| crystal | space group | case | functional | remark | result |
|---|---|---|---|---|---|
| C vacancy near the interface of a SiO2 layer on 4H-SiC(1-100) | - | 3.8 Å past interface 2 into 4H-SiC, position bonded to 4 silicon atoms | HISS | one site in one model; the same calculation in HSE06 missed its lab check | +2/+1 trap level above the valence band edge of 4H-SiC 1.75 eV; +1/0 trap level above the valence band edge of 4H-SiC 1.92 eV; 0/-1 trap level above the valence band edge of 4H-SiC 3.07 eV; -1/-2 trap level above the valence band edge of 4H-SiC 3.13 eV |
| monoclinic hafnia | - | niobium substitutional on hafnium paired with a fluorine substitutional on oxygen, charge +1, spin 1/2, on the O site with 3 Hf at a mean 2.08 Å, about C1 symmetry, nucleus: Hf with 7 O at 2.04 to 2.28 Å, 3.47 Å from the atom with the most spin | PBEsol on HSE06 geometries | hardly checked against measurements for such a metal; the isotropic part lacks core polarization | isotropic component of the ¹⁷⁷Hf hyperfine tensor 9.75 MHz; axial part (A∥ − A_iso)/2 of the ¹⁷⁷Hf hyperfine tensor 0.34 MHz |
| gaseous GaMe2(hmds) | - | name: (bis(trimethylsilyl)amido)dimethylgallium | G0W0@ωB97X-D3(BJ)//ωB97X-D3(BJ) | not checked against measurements | IE of occupied level 8, numbered from the top with degenerate levels merged 13.4 eV; IE of occupied level 9, numbered from the top with degenerate levels merged 13.7 eV; IE of occupied level 10, numbered from the top with degenerate levels merged 14.1 eV; IE of occupied level 11, numbered from the top with degenerate levels merged 14.5 eV; IE of occupied level 12, numbered from the top with degenerate levels merged 14.7 eV; IE of occupied level 13, numbered from the top with degenerate levels merged 15.2 eV |
| diamond-cubic Ge | Fd-3m | Ta on Ge's site, at the measured lattice, charge -1, spin 1, about Td symmetry, nucleus: Ta with 4 Ge at 2.52 Å, part of the defect and with the most spin | DD-PBE0 on HSE06 geometries | - | Voronoi atomic spin population ρ 1.310 electrons |
| gas-phase protolysis transition state [IrCl3···(CH3)3CNH2]‡ leading to Ir((CH3)3CNH)Cl2 + HCl | - | on the triplet potential energy surface | ωB97X-D3(BJ) | - | r_H–Cl (forming bond) 1.33 Å; forming-bond H-Cl Mayer BO 0.84 |
| amorphous In-Ga-O with In:Ga = 1:2 | - | In atom (bonded to 5 O; 3.97 Å from the defect) at interstitial H (charge +1; as a hydroxyl; nearest metals Ga at 2.6 Å, Ga at 2.6 Å, Ga at 2.7 Å, Ga at 3.1 Å and In at 3.3 Å) | LAK on r²SCAN geometries | such values missed their lab check, which had only other elements; a learned potential made the glass; includes a lasting rearrangement of the glass | indium-115 quadrupolar coupling C_Q 194 MHz |
| Si2Cl6(ad) → 2 SiCl3(ad) on Si-terminated Mo3Si(110), precovered with 8.9 Si per nm² | - | cell cross-section 1.35 nm^2 | rev-vdW-DF2 | this method missed its lab check on clean surfaces' barriers; the path may rise further; only an estimate, as no saddle converged | transition-state energy relative to the adsorbed reactant 0.73 eV; saddle-point energy with respect to the gaseous reactant 0.12 eV |
| hexagonal hafnium | P6_3/mmc | molybdenum diffusion via vacancies, substitutional on the Hf site, paired with V_Hf | RPBE on r²SCAN geometries | the same calculation in r2SCAN missed its lab check on differences between solutes | activation energy for diffusion including vacancy formation, thermal equilibrium vacancies 2.73 eV; activation energy of diffusion at a fixed vacancy concentration 0.49 eV |
| amorphous Ga-Zn-O with Ga:Zn = 1:1 | - | O atom (bonded to 1 Ga and 3 Zn at 1.86 to 2.11 Å), undefected host, quenched structure no. 6 | LAK on r²SCAN geometries | such values missed their lab check; a learned potential made the glass | oxygen-17 quadrupolar coupling C_Q -2.69 MHz |
| α-cristobalite SiO2(101) with 4.9 single Si-OH groups per nm² | - | reaction O-Co(iPr-amd)* + H2 → O-CoH* + HiPr-amd (co-reactant's ligand exchange; following O-H* + Co(iPr-amd)2 → O-Co(iPr-amd)* + HiPr-amd; the grafted Co is bonded to one O and one OH of the surface; iPr-amd = N,N'-diisopropylacetamidinato), periodic surface cell, 1.63 nm² | r²SCAN+rVV10 | the reference surface isn't in its lowest form; the reference surface relaxed to a lower form | Bader charge on the reacting Co atom in the transition state 1.25 e |
| Ru(0001) with hcp-site O at one-quarter-monolayer coverage in a (2×2) arrangement | - | band of the skeletal bend at N bonded to two C and Ti (mixed with the skeletal bend at Ti bonded to three N, two O and three Ru; 2 modes per cell) at the reacting site after the step Ti(NMe2)4 → Ti(NMe2)3* + NMe2*, supercell cross-section 1.0 nm² | r²SCAN+rVV10 | such values missed their lab check in r2SCAN+rVV10; the product may have lower forms | harmonic band position averaged over modes with intensities as weights 352 1/cm; harmonic band position after H → D exchange 321 1/cm |
| amorphous Ga-Zn oxide (Ga:Zn = 2:1) | - | O atom (bonded to 2 Ga and 1 Zn; 2.88 Å from the defect) at an O vacancy holding one H (charge +1; as H on metal; the missing O was bonded to 2 Ga and 1 Zn; nearest metals Ga at 1.7 Å, Zn at 2.0 Å, Ga at 2.5 Å, Zn at 2.9 Å and Ga at 3.1 Å) | r²SCAN | such values missed their lab check; a learned potential made the glass; includes a lasting rearrangement of the glass | oxygen-17 quadrupolar coupling C_Q 6.00 MHz; quadrupolar asymmetry parameter ηQ 0.13 |
| an O vacancy near the interface of amorphous Y2O3 on amorphous SiO2 | - | 1.3 Å into the amorphous SiO2 from interface 1, at a site bonded to 2 Si + 1 Y | HISS | one site in one model; includes a wider rearrangement of the stack; not converged with the cell's size; the same calculation in HSE06 missed its lab check | Hubbard U of the defect level, U_eff, with q = +1 as the middle charge state -0.87 eV |
| initially bare tetragonal SrTiO3(001), TiO2-ended, after replacing 2.5 O per nm² by 2 Br each | - | 1.21 nm² cell | r²SCAN+rVV10 | a rebuilt layer, which a real surface needn't reach | mean Bader charge before modification of surface Ti bonded to 1 Br of the added atoms 2.29 e; mean QTAIM (Bader) atomic charge of surface Ti in the modified surface, 1 added Br attached 2.24 e; mean d(Ti–O) of intact back bonds, pre-modification, surface Ti receiving 1 added Br 1.931 Å; mean Ti–O back-bond length after modification, intact back bonds of surface Ti bonded to 1 added Br 1.945 Å |
| parallel bilayer of GaSe-type AlTe with its upper layer shifted 5/12 of the cell's long diagonal from AbbA AbbA stacking | - | sites lettered from the bottom, anions in capitals, AbbA BccB is at 1/3 | r²SCAN+rVV10 | not checked against measurements | relative stacking energy (AbbA BccB set to zero) 9.13 meV per unit cell; vdW gap d_vdW (atomic plane to atomic plane) 3.675 Å; out-of-plane potential difference (top minus bottom, in vacuum) -12.3 mV |
| amorphous In-Ga-Zn-O (In:Ga:Zn = 1:2:1) | - | Ga atom (bonded to 4 O at 1.83 to 1.88 Å) (the higher in coupling of 2 such), undefected host, quenched structure no. 6 | LAK on r²SCAN geometries | such values missed their lab check; a learned potential made the glass | nuclear quadrupole coupling constant C_Q of ⁷¹Ga 10.5 MHz |
| amorphous Si3N4 with 4.3 NH2 and 4.3 NH per nm² | - | etch step (*N)2SiF2 + HF(g) + NH3(g) → (*N)SiF3 + *NH + NH3(g) (HF breaking the Si-N back bond, with NH3 as the proton's relay; once the site has reacted with 1 HF), at the Si that starts bonded to F at 1.59, F at 1.60, N at 1.71 and N at 1.73 Å, whose 1.71 Å bond breaks, 1.16 nm² cell | rev-vdW-DF2//r²SCAN+rVV10 | r2SCAN+rVV10 missed its lab check on barriers; a lower path may exist; its edge-sharing tetrahedra may be unusually reactive; one patch of a glass that a learned potential made; one site of one small amorphous model; the surface is metastable, as it has a lower form | activation barrier relative to the adsorbed reactants 1.00 eV; E(TS) − E(separated reactants) -0.25 eV; reverse barrier from the adsorbed products 0.79 eV |
| bromellite (beryllia) | - | boron substitutional on beryllium, total magnetic moment 0 μB for q = -1 and 1 μB for q = -2 | DD-r²SCAN | it has rearranged away from the named sites; one charge is never the lowest (negative U); one vibration describes it poorly; from an extrapolated curve; such barriers missed their lab check, and real ones can be far lower | Marcus barrier for electron capture in charge state -1 0.22 eV |
| hexagonal tantalum mononitride | P-6m2 | lanthanum impurity atoms dissolved, element-rich limits at μi = μi(pure element) or where a vacancy formation energy reaches zero, other compounds neglected | r²SCAN | this method missed its lab check; a structure wasn't relaxed in its final electronic state; may not be converged with the cell's size; this route is in doubt | equilibrium activation energy Q for diffusion via Ta vacancies in the Ta-rich limit, measured from its lowest-energy site 6.06 eV; activation energy for Ta-vacancy-mediated diffusion at equilibrium under N-rich conditions, referenced to the most stable site 3.41 eV |
| the reactant complex of the gas-phase protolysis Mo(N(CH3)2)4 + CH3CH(CH3)OH → Mo(CH3CH(CH3)O)(N(CH3)2)3 + HN(CH3)2 | - | singlet | ωB97M-V//ωB97X-D3(BJ) | not checked against measurements | 298 K enthalpy referenced to the isolated reactants -27.1 kJ mol⁻¹ |
| ZrC | Fm-3m | O migration by the interstitial mechanism, at rest O takes a site of C and pushes that atom out | r²SCAN + harmonic transition-state theory | not checked against measurements; most of the impurity would be trapped at vacancies, so a measured diffusivity would be lower; reaching this path from the most stable site may cost more | log10 of the diffusion coefficient in m²/s at 100 °C -39.0; log10 of the diffusion coefficient in m²/s at 400 °C -25.0; log10 of the diffusion coefficient in m²/s at 800 °C -18.6; effective activation energy of diffusivity, −kB d(ln D)/d(1/T), at 400 °C 2.32 eV; log₁₀[D₀/(m² s⁻¹)] at 400 °C -7.7 |
| monoclinic (P21/c) ZrO2 with Lu on 6.25% of the cation sites and compensating vacancies on 1.56% of the O sites | - | clamped to the polar phase's (001) plane at -2% biaxial strain, in its own lowest orientation, one quasi-random Zr30Lu2O63 cell | PBEsol | not checked against measurements | ΔE relative to the polar Pca2_1 film -34.0 meV per formula unit |
| *SiI2CH3 → *SiICH3 + *I on Mo5Si3(110) (Si-terminated) | - | - | r²SCAN+rVV10//rev-vdW-DF2 | the same calculation in rev-vdW-DF2 missed its lab check | transition-state energy relative to the adsorbed reactant 0.18 eV |
| Ga2O3 (amorphous) | - | Ga atom (bonded to 5 O; 3.66 Å from the defect) at an O vacancy holding two H (charge 0; as two H on metals; the missing O was bonded to 3 Ga; nearest metals Ga at 1.9 Å, Ga at 2.2 Å, Ga at 2.6 Å, Ga at 2.7 Å and Ga at 2.9 Å) | r²SCAN | not checked against measurements; a learned potential made the glass; with the core hole its sign may differ | Ga 1s XPS binding energy shift (initial-state approximation) referenced to the mean of all Ga sites in the defect-free film 0.02 eV; initial-state gallium 1s core-electron binding energy minus that of the same atom without the defect -0.02 eV |